LDA predicts that CoIn4 (Im-3m) has a net spin moment of 0.08 μB/atom.
r2SCAN predicts that AlIn2MgSn2 (#72) has a density of 5.718 g/cm3, an avg. NN distance rNN of 2.930 angstrom, a unit-cell parameter a of 6.549 angstrom, a unit-cell parameter b of 14.11 angstrom, a c-axis length of 6.518 angstrom and a mean distance between the aluminum site and the 12 closest atoms of 3.131 angstrom.
PBEsol predicts that MoNb2Se10W (#115) has an atomic volume of 27.9 Å³ per atom.
r²SCAN+rVV10 gives Mg3Al2O6 (R3m) an atomic volume of 10.4 Å³ per atom.
r2SCAN predicts that tungstic oxide (#113) (+3% shear strain between [110] and [001]) (remark: doubtful) has an orientationally averaged effective hole mass (harmonic average) of 1.656 m_0.
SevenNet-0+D3(BJ) (machine-learned potential) predicts that C2H14F4O5TeZr (P-1) has an isotropic shear modulus μ (Hill approximation) of 7.38 GPa, a Hill Young's modulus EH of 19.89 GPa and a Voigt-Reuss-Hill Poisson ratio ν_VRH of 0.347.
PET-OMAD-S (machine-learned potential) predicts that Pb2SnSiP4 (I-4) has a lowest Γ-point phonon frequency excluding acoustic modes (imaginary reported as negative) of 26.48 cm-1.
PBEsol predicts that BeMgS4Zn2 (#121) has a calculated electronic band gap of 2.92 eV.
PBEsol predicts that AlGaN4Sc2 (#8) has an orientationally averaged effective hole mass (harmonic average) of 0.432 m_0, an isotropic shear modulus μ (Hill approximation) of 137.0 GPa, a Hill Young's modulus EH of 339.2 GPa, a Voigt-Reuss-Hill Poisson ratio ν_VRH of 0.238 and a polycrystalline longitudinal sound velocity of 8.947 km s⁻¹.
SevenNet-l3i5 (machine-learned potential) predicts that Al5Pt3 (#65) has a ΔEf of -0.83 eV per atom.
PBEsol gives CdNaS2Tl (#13) an atomic volume of 30.6 Å³ per atom.
HSE12s gives Ag2TeCl6 (R3) (R3 order with 33% unlike pairs) (remark: doubtful: it includes the strain energy of another functional's geometry) an E − E(R-3 order, 67% unlike pairs) of 38.38 meV per atom.
v2-sregTM gives Co2Ge3Ni5Si (#156) a calculated electronic band gap of 0.00 eV.
HSE06 gives TaW6Cu (P4/mmm) a lowest Γ-point phonon frequency excluding acoustic modes (imaginary reported as negative) of 99.66 cm-1.
MS-PBEl predicts that S6Ta3W (#146) (+0.8% uniaxial strain along [11-20]) has a calculated electronic band gap of 0.00 eV.
r²SCAN+rVV10 gives Ta2VWN4 (P3m1) (-3.6% biaxial strain in the (0001) plane, other dimensions held) a near-Fermi-level density of states (DOS, window half-width ≈ 0.2 eV) of 0.214 states/eV per atom.
SCAN predicts that KGaSnS4 (I-4) has an atomic volume of 28.1 Å³ per atom.
HSE06 gives PdV6W (#69) a calculated electronic band gap of 0.00 eV.
r2SCAN gives GaInN2 (#65) a ΔEf of 1.13 eV per atom.
HSE06+D3 predicts that Cl4Sb4Se3Te (#156) (-0.8% biaxial strain in the (0001) plane) has an atomic volume of 29.8 Å³ per atom.
SCAN predicts that FK3Te (#221) has an atomic volume of 28.6 Å³ per atom.
PET-MAD-S 1.6 (machine-learned potential) gives Ga2TeSe4 (I4/m) (-1% uniaxial strain along [001]) a strain energy of 0.583 meV per atom and a tension-positive uniaxial stress of -0.703 GPa.
HSE06+D3(BJ) predicts that Sb3Se4 (#166) (-1.2% uniaxial strain along [11-20]) has a calculated electronic band gap of 0.00 eV.
PET-OMat-S (machine-learned potential) predicts that AlFeGe (#107) has a bulk elastic modulus of 131 GPa.